DFT results

rev-vdW-DF2 predicts that the band of the Si-H stretch of SiH bonded to three Si (one mode per cell) at the reacting site before the step Si-H* + HfCl4 → Si-HfCl3* + HCl on Si(111):H with one H on every atop site (lateral cell size 1.2 nm²) has a harmonic frequency ω of 2070 cm⁻¹.
DFT-PBEsol predicts that the band of the skeletal bend at C bonded to three C and N (mixed with the skeletal bend at Mo bonded to three N and O; rock of CH3 bonded to C; the 3rd highest in wavenumber of 3 such; 4 modes per cell) at the reacting site after the step O-H* + Mo(NtBu)2(NMe2)2 → O-Mo(NtBu)2(NMe2)* + HNMe2 on α-cristobalite SiO2(101) with 4.9 single silanols per nm² (1.6 nm² cell) (remark: such values missed their lab check in r2SCAN+rVV10; the product may have lower forms; less sure, as it couples to atoms that were held) has an intensity-weighted mean harmonic frequency of 354 cm⁻¹.
ωB97X-D3(BJ) gives gaseous BClI2⁻ (doublet, anion of: chlorodiiodoborane) a harm. freq. (mode 1/6, ascending) of 100 cm⁻¹, a harm. freq. (mode 2/6, ascending) of 147 cm⁻¹, a harm. freq. (mode 3/6, ascending) of 212 cm⁻¹, a harm. freq. (mode 4/6, ascending) of 373 cm⁻¹, a harm. freq. (mode 5/6, ascending) of 568 cm⁻¹ and a harm. freq. (mode 6/6, ascending) of 719 cm⁻¹.
RPBE at r2SCAN's lattice gives Al on Hf's site next to Si on Hf's site in monoclinic HfO2 in P21/c (charge -1, C1 symmetry, local vibrational mode: the highest of 3) (remark: its lab check passed, but had no case like this) a harmonic frequency ω of 867 cm⁻¹.